{"formula": "WCl5/amorphous SiO2 adsorption system, dried surface with strained, exposed silicon and 1.4 free OH per nm²", "case": "coverage 0.69 per nm², reacted: its W on 1 O, 1 of its Cl on 1 Si, inserted into a surface bond, and in the surface 1 Si-O bond opened", "xc": "r2SCAN+rVV10", "remark": "this method missed its lab check; one small patch, and a learned potential made the glass; the surface is metastable, as it has a lower form; other products may be lower", "ΔE_ads, reactive, from the gas phase (exothermic < 0) [eV]": -2.11}